Calculations on the point defect Si_Hf in HfC (Fm-3m, #225) with optB86b-vdW on r²SCAN geometries (remark: not checked against measurements) yield a solution energy (against bulk Si and bulk Hf) of 5.56 eV.
Calculations on H interstitial in amorphous In-W-O (In:W = 14:1) (156-atom sample no. 5, Fermi level at the conduction band minimum, against ½H2) with HSE06 (relaxed in HSE06) (remark: a learned potential made the glass; not checked against measurements) yield a formation energy at the most stable site (charge +1) of -1.49 eV, a formation energy at the most stable site (charge -1, counting only the hydride at -1) of 0.93 eV and a formation energy at the most stable site (charge -1, as a hydroxyl beside two trapped electrons) of 0.11 eV.
Calculations on interstitial O near the interface of SiO2 on 4H-SiC(1-100) (0.0 Å into the 4H-SiC from interface 2, bonded to 2 Si at charge +1, bonded to 2 Si at charge -2) with hybrid DFT (HSE06) (remark: one site in one model; the defect moves or rebonds away from this site) yield a net spin moment (charge state 0) of 0.00 μB, a length of the O atom's shortest bond, to Si (charge state 0) of 1.629 Å and an intrinsic atomic orbital (IAO) charge of the O atom (charge state 0) of -0.89 e.
With r²SCAN+rVV10, we obtain for polar orthorhombic (Pca21) HfO2 with Gd on 12.5% of the cation sites and compensating vacancies on 3.12% of the O sites ((001) film at -2% biaxial strain, one quasi-random Hf28Gd4O62 cell, uniform polarization reversal with oxygen crossing the cation planes, through Pbcm) (remark: 4f levels left out) a volume per cation site (at the transition state) of 33.15 Å³ and a calculated band gap (at the transition state) of 3.48 eV.
Calculations on a Si dangling bond (backed by three O) with added NH2 near the interface of SiO2 on Si0.5Ge0.5(001) strained to Si (3.2 Å into the amorphous SiO2 from interface 2) with hybrid DFT (HSE06) (remark: one site in one model; the site was built around H, so may be tight; a lower structure may be missing; its depth differs with its charge; not checked against measurements) yield a passivation reaction energy (negative if exothermic) exchanging atoms with N2 molecules and H2 molecules (Fermi level at mid-gap of Si0.5Ge0.5) of -3.50 eV and a passivation reaction energy (negative if exothermic) from NH3, releasing 1/2 H2 (Fermi level at mid-gap of Si0.5Ge0.5) of -2.39 eV.
With ωB97M-V//ωB97X-D3(BJ), we obtain for the gas-phase dissociative ionization e⁻ + PtHMe(cod) → PtMe(cod) + H⁺ + 2 e⁻ (cod: 1,5-cyclooctadiene) (remark: not checked against measurements) a thermochemical threshold energy at 0 K of 16.94 eV.
Calculations on the reaction In(CH3)3(g) + H* → In(CH3)2* + CH4(g) (exchange with a surface group; the molecule's C atom bonds to the surface group's H atom, and the rest of the molecule stays on the surface) at a surface P atom on H-passivated InP(001) with a 2×2 reconstruction (one H on each dimer, 1.39 nm² cell) with rev-vdW-DF2//r²SCAN+rVV10 (remark: not checked against measurements) yield an activation barrier (from the adsorbed state) of 0.79 eV, a transition-state energy (relative to the separated reactants) of -0.06 eV and a reverse barrier (from the adsorbed products) of 1.70 eV.
Calculations on an O vacancy near the interface of amorphous SiO2 on rutile SnO2(101) (1.9 Å into the rutile SnO2 from interface 1, total charge 0, reaction: the O vacancy + H2 → 2 H on its cations) with DFT (r2SCAN) (remark: one path at one site in one model; the H2 is bound to the site; not checked against measurements) yield a forward barrier of 0.12 eV, a reverse barrier of 1.49 eV and a reaction energy (final less initial state) of -1.36 eV.